{"formula": "monoclinic Sr2CeCrO6", "sg": "P21/c", "xc": "HSE", "largest magnitude of the magnetisation integrated over one Cr-centred atomic sphere [Bohr magnetons]": 1.70}